Cd2HgSeTe2 (Cmc2_1); HSE06 hybrid DFT; average volume per atom 33.2 Å^3/atom
La2AuGa7 (P-4m2), neutral gallium vacancy (site 1 of 5), pure-element reservoirs, 30-atom supercell; DFT (PBEsol); ΔE_f 0.74 eV
Pt2Cu (Cmcm), (001)-oriented surface, 3.9-Å-thick slab; r2SCAN meta-GGA; calculated band gap 0.00 eV
SrRuCoAs2 (I-4m2), K substituting for Sr, 1 in 5; DFT (PBEsol); substitutional energy 1.28 eV